compound & symmetry & system & functional & result \\
\hline
InGaBP3 & P3m1, trigonal & -3% uniaxial strain along [0001] & r²SCAN+D3(BJ) & energy relative to the unstrained cell 11.32 meV/atom; uniaxial stress, positive in tension -6.261 GPa \\
orthorhombic tridymite (silica) & C2221, orthorhombic & -1% biaxial strain in the (100) plane & DFT (r2SCAN) & energy relative to the unstrained cell 0.879 meV/atom; mean in-plane stress, positive in tension -0.966 GPa \\
NiAu3 & P4/mmm, tetragonal & -4.5% biaxial strain in the (001) plane, other dimensions held & MACE-MPA-0 (machine-learned potential) & energy relative to the unstrained cell 75.38 meV/atom; mean in-plane stress, positive in tension -19.18 GPa \\
Mg2SnSiN4 & I-42m, tetragonal & -4.5% uniaxial strain along [100], other dimensions held & DFT (PBEsol) & energy relative to the unstrained cell 16.43 meV/atom; uniaxial stress, positive in tension -9.725 GPa \\
hexagonal-diamond germanium & P63/mmc, hexagonal & +3% uniaxial strain along [1-100], other dimensions held & PET-MAD-S 1.6 (machine-learned potential) & energy relative to the unstrained cell 6.944 meV/atom; uniaxial stress, positive in tension 3.192 GPa \\
D023 Pd3In & - & +2% uniaxial strain along [001], other dimensions held & PET-OMat-S (machine-learned potential) & energy relative to the unstrained cell 3.415 meV/atom; uniaxial stress, positive in tension 3.266 GPa \\
CdSe (cadmium selenide) & Fm-3m, cubic & +2% biaxial strain in the (001) plane & hybrid DFT (HSE06) & energy relative to the unstrained cell 6.674 meV/atom; mean in-plane stress, positive in tension 2.202 GPa \\
hexagonal close-packed ruthenium & - & +2% uniaxial strain along [1-100], other dimensions held & GFN1-xTB (tight binding) & energy relative to the unstrained cell 7.364 meV/atom; uniaxial stress, positive in tension 7.244 GPa \\
NbN (niobium nitride) & I41md, tetragonal & +2.4% biaxial strain in the (001) plane & CHGNet 0.3.0+D3(BJ) (machine-learned potential) & energy relative to the unstrained cell 14.60 meV/atom; mean in-plane stress, positive in tension 9.835 GPa \\
NaMg2AlS4 & I-42m, tetragonal & +2.4% biaxial strain in the (100) plane & DFT (r2SCAN) & energy relative to the unstrained cell 5.016 meV/atom; mean in-plane stress, positive in tension 1.439 GPa \\
YHBr2 & P63/mmc, hexagonal & -1.2% biaxial strain in the (0001) plane & PET-MAD-S 1.6+D3(BJ) (machine-learned potential) & energy relative to the unstrained cell 2.643 meV/atom; mean in-plane stress, positive in tension -1.642 GPa \\
Ca3CdO4 & Pmmm, orthorhombic & -1.5% biaxial strain in the (001) plane & r²SCAN+D3(BJ)-ATM & energy relative to the unstrained cell 4.897 meV/atom; mean in-plane stress, positive in tension -3.960 GPa \\